| compound | symmetry | method | computed band gap [eV] |
|---|---|---|---|
| orthorhombic UPu2S6 (uranium plutonium sulfide) | No. 71 | HSE06 | 0.43 |